Ga4O (space group P-43m) was studied in DFT-LDA, where its E_f equals -0.36 eV/atom.
CdInGaTe4 (space group P222) was studied in MACE-MPA-0 (machine-learned potential), where its E_f equals -0.41 eV/atom.
In4Sb3P (space group P-43m) was studied in DFT (PBEsol), where its E_f equals -0.07 eV/atom.
Within DFT (PBE), NdCo4C (space group P6/mmm) is found to have an E_f of -0.08 eV/atom.
Within MACE-MPA-0 (machine-learned potential), Ag4AlGa3O8 (space group P-3m1) is found to have an E_f of -1.55 eV/atom.
Within r2SCAN meta-GGA, InGa4Sb5 (space group R3m) is found to have an E_f of -0.21 eV/atom.
MgZn4Se5 (space group R3m) was studied in PET-OMat-S (machine-learned potential), where its E_f equals -0.81 eV/atom.
Within DFT-LDA, InScNP (space group P3m1) is found to have an E_f of -0.88 eV/atom.
Within PBE+U, VPO4F (space group C2/c) is found to have an E_f of -2.71 eV/atom.
Pd2MnNiO4 (space group P2/m) was studied in DFT (PBEsol), where its E_f equals -1.01 eV/atom.
Within PET-MAD-S 1.6 (machine-learned potential), CuPt-ordered In2AsSb (space group R3m) is found to have an E_f of -0.28 eV/atom.
Within DFT (PBE), MgNi6P4 (space group P-6m2) is found to have an E_f of -0.53 eV/atom.
AgLiCaS2 (space group I-4m2) was studied in PW91 (remark: doubtful: it includes the strain energy of another functional's geometry), where its E_f equals -0.76 eV/atom.
Within DFT (PBEsol), Pt2Ni2SiGe3 (space group Pm) is found to have an E_f of -0.49 eV/atom.
Hg2Zn3O5 (space group R3m) was studied in DFT-LDA, where its E_f equals -1.19 eV/atom.
HfTa2ZrSi4 (space group Pmm2) was studied in revTPSS (remark: doubtful: it includes the strain energy of another functional's geometry), where its E_f equals -0.43 eV/atom.